ordered Ba2ZnAs0.5P0.5Bi (space group Cm) was studied in PBE, where its electron band mass equals 0.45 m0.
CoNiGeSi (space group Pmn21) was studied in PET-OMat-S (machine-learned potential), where its cell volume per atom equals 12.7 Å³/atom.
Within PBE, hexagonal delafossite ScCuO2 (+1.6% biaxial strain in the (0001) plane, other dimensions held) is found to have an average nearest-neighbour interatomic distance of 1.930 Å, a smallest first-neighbour distance of scandium of 2.158 Å and a maximum first-shell bond length around scandium of 2.158 Å.
Within PET-OMat-S (machine-learned potential), ordered Ga0.5Al0.5As0.5Sb0.5 (space group P3m1) is found to have an isotropic shear modulus μ (Hill approximation) of 31.84 GPa, a Hill Young's modulus E_H of 79.84 GPa, a C11 of 101.5 GPa, a C12 of 36.59 GPa, a C13 of 24.15 GPa and a C33 of 113.3 GPa.
Within PBE+D3(BJ), CaMg2Bi2 (space group P-3m1) (+1% biaxial strain in the (0001) plane, other dimensions held) is found to have an electron band mass of 0.04 m0.
CsCl-type RhAl was studied in r2SCAN, where its density of states within about 0.2 eV of the Fermi energy equals 0.254 states/eV per atom, its average Fermi velocity equals 5.992 10⁵ m/s, its isotropic shear modulus μ (Hill approximation) equals 100.7 GPa, its Hill Young's modulus E_H equals 260.5 GPa, its C11 equals 318.3 GPa and its C12 equals 157.1 GPa.
PtAl2 (space group I4/mcm) was studied in r2SCAN, where its calculated bandgap equals 0.00 eV. In the lab, PtAl2 (Fm-3m) shows a band gap of 0 eV (a metal, no gap).
Within PET-OMat-S (machine-learned potential), Ti2ZrCN2 (space group P3m1) (-1% uniaxial strain along [1-100]) is found to have an energy difference ΔE with respect to the unstrained lattice of 1.232 meV atom⁻¹ and a σ (uniaxial, tension positive) of -3.734 GPa.
Within optB88-vdW, Sc2AlBi3 (space group P-6m2) is found to have a heat of formation of -0.33 eV atom⁻¹.
Within PET-OMAD-S (machine-learned potential), ordered In0.5Ga0.5Se0.5Te0.5 (space group Fmmm) (remark: without LO-TO splitting) is found to have a highest optical phonon frequency at Γ of 245 cm⁻¹.
Si3CGe2 (space group P3m1) (-3% biaxial strain in the (0001) plane) was studied in PBEsol, where its density of states within about 0.2 eV of the Fermi energy equals 0.224 states/eV per atom, its energy difference ΔE with respect to the unstrained lattice equals 18.67 meV atom⁻¹ and its ⟨σ_∥⟩ (tension positive) equals -5.263 GPa.
Pt2HgSe3 (space group P-3m1) was studied in PET-OMat-S (machine-learned potential), where its heat of formation equals -0.36 eV atom⁻¹.
ordered In0.75Ga0.25Sb (space group R3m) was studied in PET-MAD-S 1.6 (machine-learned potential), where its C44 equals 20.77 GPa.
Within PBEsol, AgCuAl2 (space group P4mm) (+1.5% uniaxial strain along [100]) (remark: doubtful) is found to have an energy difference ΔE with respect to the unstrained lattice of 0.495 meV atom⁻¹.
Within PET-OMAD-S+D3(BJ) (machine-learned potential), W2S3Se (space group Pmm2) is found to have a lowest ω_opt(Γ) (< 0 if imaginary) of 31.02 cm⁻¹.
Li2ZrF6 (space group P-31m) (-0.5% biaxial strain in the (0001) plane) was studied in PBEsol (remark: doubtful), where its direction-averaged hole mass m_h (harmonic mean) equals 4.062 m0.